Computed values

Co1 La1 Si1 (P4/nmm, tetragonal)
functional: DFT-r2SCAN
ρ_calc: 6.19 g cm⁻³
E_hull (compound itself excluded from the hull): -69 meV/atom
atomisation energy per atom: 5.08 eV atom⁻¹
density of states at the Fermi energy: 0.30 per eV per atom

Mg1 Pd2 (I4/mmm, tetragonal)
functional: DFT-r2SCAN
ρ_calc: 8.59 g cm⁻³
E_hull (compound itself excluded from the hull): 60 meV/atom
atomisation energy per atom: 3.83 eV atom⁻¹
density of states at the Fermi energy: 0.30 per eV per atom

B2 Co1 Ho1 Ni2 (Cmmm, orthorhombic)
functional: DFT (LDA)
ρ_calc: 9.73 g cm⁻³
E_hull (compound itself excluded from the hull): 16 meV/atom
density of states at the Fermi energy: 0.34 per eV per atom

Cd3 F7 Sb3 Sr5 (P3, trigonal)
functional: r2SCAN+rVV10
ρ_calc: 5.08 g cm⁻³
E_hull (compound itself excluded from the hull): 149 meV/atom
atomisation energy per atom: 4.19 eV atom⁻¹

Te1 Zr2 (P63/mmc, hexagonal)
functional: DFT-r2SCAN
ρ_calc: 6.99 g cm⁻³
E_hull (compound itself excluded from the hull): 122 meV/atom
atomisation energy per atom: 5.17 eV atom⁻¹
density of states at the Fermi energy: 0.43 per eV per atom

Hf3 Os2 Ta1 Zr3 (I4mm, tetragonal)
functional: DFT-r2SCAN
ρ_calc: 12.77 g cm⁻³
E_hull (compound itself excluded from the hull): 95 meV/atom
atomisation energy per atom: 6.98 eV atom⁻¹
density of states at the Fermi energy: 0.90 per eV per atom

Al1 C2 Nb2 Zr1 (P63/mmc, hexagonal)
functional: DFT-r2SCAN
ρ_calc: 6.43 g cm⁻³
E_hull (compound itself excluded from the hull): 2 meV/atom
atomisation energy per atom: 6.97 eV atom⁻¹
density of states at the Fermi energy: 0.25 per eV per atom

LaRhSiO (P4/nmm)
functional: DFT-r2SCAN
ρ_calc: 6.55 g cm⁻³
E_hull (compound itself excluded from the hull): 18 meV/atom
atomisation energy per atom: 6.36 eV atom⁻¹
density of states at the Fermi energy: 0.32 per eV per atom

Mg1 O8 Si2 V3 (R-3m, rhombohedral)
functional: DFT-r2SCAN
ρ_calc: 4.40 g cm⁻³
E_hull (compound itself excluded from the hull): 16 meV/atom
atomisation energy per atom: 6.13 eV atom⁻¹

Hf1 O4 Pb1 (P2/c, monoclinic)
functional: DFT-r2SCAN
ρ_calc: 9.57 g cm⁻³
E_hull (compound itself excluded from the hull): 27 meV/atom
atomisation energy per atom: 5.78 eV atom⁻¹

CoNi (Pbcm)
functional: DFT-r2SCAN
ρ_calc: 9.23 g cm⁻³
E_hull (compound itself excluded from the hull): 28 meV/atom
atomisation energy per atom: 4.69 eV atom⁻¹
density of states at the Fermi energy: 0.92 per eV per atom

B5 Co1 Ta3 (P-62c, hexagonal)
functional: DFT-r2SCAN
ρ_calc: 12.30 g cm⁻³
E_hull (compound itself excluded from the hull): 71 meV/atom
atomisation energy per atom: 7.27 eV atom⁻¹
density of states at the Fermi energy: 0.27 per eV per atom